DFT-r2SCAN gives lithium antimonate (Pnna) an electronic permittivity of 3.55, a lowest optical vibration at Γ of 84 cm⁻¹, a highest vibration at Γ, with the longitudinal shift of 792 cm⁻¹, a lowest polar vibration of 98 cm⁻¹ and a static birefringence of 0.17.
DFT-r2SCAN gives LaP3O9 (C2/c) an electronic permittivity of 2.65, a lowest optical vibration at Γ of 5 cm⁻¹ and a highest vibration at Γ, with the longitudinal shift of 1349 cm⁻¹.
DFT-r2SCAN predicts that CaCl4Rb2 (I4/mmm) has an electronic permittivity of 2.40.
DFT-r2SCAN predicts that Rb2Te3 (Pnma) has an electronic permittivity of 6.97, a lowest optical vibration at Γ of 26 cm⁻¹ and a highest vibration at Γ, with the longitudinal shift of 161 cm⁻¹.